Computed values

| crystal | system | functional | remark | (+2/0) charge transition level above the VBM of SnO [eV] | E<sub>C</sub> − E<sub>t</sub> (+2/0, SnO) [eV] | thermodynamic charge-state transition energy (+2/0) measured from the valence band top of amorphous Al<sub>2</sub>O<sub>3</sub> [eV] | conduction band minimum of amorphous Al<sub>2</sub>O<sub>3</sub> minus the (+2/0) charge transition level [eV] |
|---|---|---|---|---|---|---|---|
| V_O near the amorphous-Al<sub>2</sub>O<sub>3</sub>/SnO(001) interface | 6.1 Å into the amorphous Al2O3 from interface 2, at a site bonded to 3 Al | HSE06+D3(BJ) | one site in one model; one charge is only metastable; not converged with the cell's size; a lower structure may be missing; this method missed its lab check | 0.58 | -0.33 | 3.94 | 1.50 |